[r²SCAN+rVV10] vacant O site near the amorphous SiO2/monolayer MoS2 interface, 4.1 Å into the amorphous SiO2 from interface 1, at a site bonded to 2 Si (remark: one site in one model; a metastable level in HSE06; includes a wider rearrangement of the stack; the same calculation in HSE06 missed its lab check): (+2/+1) charge transition level above the VBM of monolayer MoS2 = 0.61 eV